Simulation summary

bare InP(110), S atom (in F3S, which has no bond to the surface; bonded to 3 F) of reacted SF6 (split into F3S (with no bond to the surface), 2 × F (on In) and F (on P)), coverage 0.68 per nm² by r2SCAN ΔSCF on r2SCAN+rVV10 geometries (remark: not checked against measurements; other products may be lower) → initial-state part of the S 2p3/2 shift (relative to S bonded to 6 F in gaseous SF6) -2.79 eV
Si(100)-(2×1), with one OH and one H on each dimer, and every OH on the same side of the row, S atom (in Cl2S, which has no bond to the surface; bonded to 2 Cl) of reacted SOCl2 (split into Cl2S (with no bond to the surface) and O (on Si)), coverage 0.85 per nm² by r2SCAN ΔSCF on r2SCAN+rVV10 geometries (remark: not checked against measurements; the surface is metastable, as it has a lower form; other products may be lower) → initial-state part of the S 2p3/2 shift (relative to S bonded to O and 2 Cl in gaseous SOCl2) -2.76 eV